DFT results

At the r2SCAN meta-GGA level, ThFe4P12 (Im-3) shows a mass density of 5.83 g/cc, a formation energy ΔE_cp relative to the most competing phases of -38 meV/atom and a cohesive energy (E_coh) of 4.44 eV per atom. According to r²SCAN+rVV10, tetragonal Na2Ba2OTe2 (I4/mmm, no. 139) has a mass density of 4.73 g/cc and a cohesive energy (E_coh) of 3.97 eV per atom. At the GGA-PBE level, orthorhombic K2PdAs2 (Cmcm, no. 63) shows a mass density of 3.97 g/cc, a formation energy ΔE_cp relative to the most competing phases of 174 meV/atom, a cohesive energy (E_coh) of 2.63 eV per atom and a density of states at the Fermi energy of 0.75 per eV per atom. According to GGA-PBE, cubic NbNiAl (F-43m, no. 216) has a mass density of 6.15 g/cc, a formation energy ΔE_cp relative to the most competing phases of 77 meV/atom, a cohesive energy (E_coh) of 5.43 eV per atom and a density of states at the Fermi energy of 0.02 per eV per atom. According to r²SCAN+rVV10, monoclinic K2Mn3S4 (P2/c, no. 13) has a mass density of 3.00 g/cc, a formation energy ΔE_cp relative to the most competing phases of -50 meV/atom and a cohesive energy (E_coh) of 4.02 eV per atom. In experiments on K2Mn3S4 (orthorhombic), the density is 2.85 g/cm³ (single crystal, pycnometry). According to r²SCAN+U, orthorhombic Fe3O5 (Cmcm, no. 63) has a mass density of 4.54 g/cc, a formation energy ΔE_cp relative to the most competing phases of 88 meV/atom and a density of states at the Fermi energy of 0.07 per eV per atom. According to r2SCAN meta-GGA, monoclinic RhPdBi4 (Cm, no. 8) has a mass density of 11.31 g/cc, a formation energy ΔE_cp relative to the most competing phases of 45 meV/atom, a cohesive energy (E_coh) of 3.28 eV per atom and a density of states at the Fermi energy of 0.50 per eV per atom. According to r²SCAN+rVV10, Cs2SeBr6 (Fm-3m) has a mass density of 4.49 g/cc, a formation energy ΔE_cp relative to the most competing phases of -103 meV/atom and a cohesive energy (E_coh) of 2.57 eV per atom. According to r2SCAN meta-GGA, triclinic KEuAlNbO6 (P1, no. 1) has a mass density of 5.85 g/cc, a formation energy ΔE_cp relative to the most competing phases of 90 meV/atom, a cohesive energy (E_coh) of 5.95 eV per atom and a density of states at the Fermi energy of 0.17 per eV per atom. At the GGA-PBEsol level, tetragonal TiFeH4 (P4/mmm, no. 123) shows a mass density of 4.98 g/cc and a density of states at the Fermi energy of 0.27 per eV per atom. According to r2SCAN meta-GGA, rhombohedral Cs3Au3Bi2 (R-3m, no. 166) has a mass density of 7.55 g/cc, a formation energy ΔE_cp relative to the most competing phases of -19 meV/atom and a cohesive energy (E_coh) of 2.59 eV per atom. At the optB86b-vdW level, BaRhSi (P4/nmm) shows a mass density of 5.49 g/cc and a density of states at the Fermi energy of 0.82 per eV per atom. According to r²SCAN+rVV10, vimsite (CaB2O2(OH)4) has a mass density of 2.58 g/cc, a formation energy ΔE_cp relative to the most competing phases of 6 meV/atom and a cohesive energy (E_coh) of 5.28 eV per atom. Measurements on it find a density of 2.54 g/cm³ (vimsite). According to r²SCAN+U, tetragonal Rb2NiPdF6 (I4/mmm, no. 139) has a mass density of 5.10 g/cc and a formation energy ΔE_cp relative to the most competing phases of 2 meV/atom. At the r2SCAN meta-GGA level, rhombohedral K4NbSb3O12 (R-3m, no. 166) shows a mass density of 4.60 g/cc, a formation energy ΔE_cp relative to the most competing phases of 24 meV/atom and a cohesive energy (E_coh) of 4.59 eV per atom. According to r²SCAN+U, triclinic Mn2TiRuO6 (P-1, no. 2) has a mass density of 5.41 g/cc and a density of states at the Fermi energy of 0.103 per eV per atom.